DFT results

Within rev-vdW-DF2, the band of the Si-O stretch of O bonded to Mo and Si (mixed with the Mo-O stretch of O bonded to Mo and Si; one mode per cell) at the reacting site after the step O-MoOCl3* + H2S → O-MoOCl2(SH)* + HCl (earlier: MoOCl4 binds at O-H and loses Cl as HCl) on (101)-oriented alpha-cristobalite SiO₂ with 4.9 Q3 Si-OH surface sites per nm² (cell covering 1.6 square nanometres) (remark: not checked against measurements; the product may have lower forms) is found to have a surface-normal component of the infrared intensity per cell of 420 km/mol.

The band of the umbrella of GeH3 bonded to Ge (one mode per cell) at the reacting site after the step Ge2H6(g) → Ge2H5* + H* (at two bonded surface atoms (bare Si and bare Si)) on otherwise H-covered Si(110) (1.3 nm² cell) was studied in r2SCAN+rVV10 (remark: not checked against measurements; the product may have lower forms), where its surface-normal component of the infrared intensity per cell equals 52 km/mol.